DFT results

[DFT-r2SCAN] Sn3Ni (space group P6_3/m): average volume per atom = 21.8 Å³/atom
[DFT-r2SCAN] Tl2TaSBr5 (space group I4mm): average volume per atom = 31.0 Å³/atom
[PET-OMat-S (machine-learned potential)] CoPt2Ni2Si4 (space group P3m1): average volume per atom = 14.1 Å³/atom
[DFT-PBEsol] CaAlAsO (space group P63mc): average volume per atom = 18.3 Å³/atom
[PET-MAD-S 1.6 (machine-learned potential)] WCs2OBr5 (space group I4mm): average volume per atom = 33.9 Å³/atom
[SevenNet-l3i5 (machine-learned potential)] InSiO3 (space group P-31m): average volume per atom = 13.7 Å³/atom
[DFT-HSE06] ordered Cs0.5K0.125Rb0.375CdSb0.5As0.5 (space group P1): average volume per atom = 33.6 Å³/atom
[PET-MAD-S 1.6+D3(BJ) (machine-learned potential)] Ga2InN3 (space group Pmn2_1): average volume per atom = 12.5 Å³/atom